Simulation summary

r2SCAN+U gives BaF6RbV (P3m1) a mean Bader basin volume (Rb) of 21.4 Å³, a mean Bader basin volume (Ba) of 23.1 Å³, a mean Bader basin volume (V) of 7.7 Å³ and a mean Bader basin volume (F) of 13.6 Å³. DFT-r2SCAN gives Pt2RhY2Zn3Zr (Amm2) a mean Bader basin volume (Y) of 14.8 Å³, a mean Bader basin volume (Zr) of 14.2 Å³, a mean Bader basin volume (Rh) of 21.9 Å³, a mean Bader basin volume (Pt) of 27.3 Å³ and a mean Bader basin volume (Zn) of 15.9 Å³. DFT-r2SCAN predicts that Ir2La5Sn2 (Cmce) has a mean Bader basin volume (La) of 24.3 Å³, a mean Bader basin volume (Ir) of 30.6 Å³ and a mean Bader basin volume (Sn) of 42.8 Å³. DFT-r2SCAN gives Ba5Sr6 (Immm) a mean Bader basin volume (Ba) of 59.3 Å³ and a mean Bader basin volume (Sr) of 66.2 Å³. DFT-r2SCAN gives L12 ErPt3 a mean Bader basin volume (Er) of 12.4 Å³ and a mean Bader basin volume (Pt) of 18.3 Å³. r2SCAN+U predicts that AmMn3O12Ra4 (R-3m) has a mean Bader basin volume (Ra) of 25.2 Å³, a mean Bader basin volume (Mn) of 6.7 Å³, a mean Bader basin volume (Am) of 14.9 Å³ and a mean Bader basin volume (O) of 12.9 Å³. DFT-r2SCAN predicts that Ge2NpPd2 (I4/mmm) has a mean Bader basin volume (Np) of 21.8 Å³, a mean Bader basin volume (Pd) of 18.6 Å³ and a mean Bader basin volume (Ge) of 17.4 Å³. DFT-r2SCAN predicts that Pd2SnY5 (I4/mcm) has a mean Bader basin volume (Y) of 19.0 Å³, a mean Bader basin volume (Pd) of 32.3 Å³ and a mean Bader basin volume (Sn) of 44.8 Å³. DFT-r2SCAN gives double perovskite O6ReScSr2 a mean Bader basin volume (Sr) of 16.1 Å³, a mean Bader basin volume (Sc) of 8.1 Å³, a mean Bader basin volume (Re) of 10.0 Å³ and a mean Bader basin volume (O) of 13.0 Å³. DFT-r2SCAN predicts that Pd5ScZn4 (P4/mmm) has a mean Bader basin volume (Sc) of 10.0 Å³, a mean Bader basin volume (Pd) of 18.1 Å³ and a mean Bader basin volume (Zn) of 11.7 Å³. r2SCAN+rVV10 gives Cl6Cs2Cu2Sr (C2/m) a mean Bader basin volume (Cs) of 39.4 Å³, a mean Bader basin volume (Sr) of 18.2 Å³, a mean Bader basin volume (Cu) of 15.2 Å³ and a mean Bader basin volume (Cl) of 33.4 Å³. r2SCAN+U predicts that FrAmW2O8 (P-1) has a mean Bader basin volume (Fr) of 31.7 Å³, a mean Bader basin volume (Am) of 17.7 Å³, a mean Bader basin volume (W) of 9.1 Å³ and a mean Bader basin volume (O) of 13.4 Å³. DFT-r2SCAN predicts that Ba13F43Y6 (R3) has a mean Bader basin volume (Ba) of 23.9 Å³, a mean Bader basin volume (Y) of 11.9 Å³ and a mean Bader basin volume (F) of 14.7 Å³. r2SCAN+rVV10 gives Br3FRu (P2/c) a mean Bader basin volume (Ru) of 13.7 Å³, a mean Bader basin volume (Br) of 32.8 Å³ and a mean Bader basin volume (F) of 14.2 Å³. DFT-r2SCAN predicts that AuNTi2Zr (P4/mmm) has a mean Bader basin volume (Zr) of 13.2 Å³, a mean Bader basin volume (Ti) of 10.9 Å³, a mean Bader basin volume (Au) of 29.3 Å³ and a mean Bader basin volume (N) of 11.7 Å³. DFT-r2SCAN gives FeIr2La2 (Immm) a mean Bader basin volume (La) of 21.5 Å³, a mean Bader basin volume (Fe) of 15.8 Å³ and a mean Bader basin volume (Ir) of 25.3 Å³.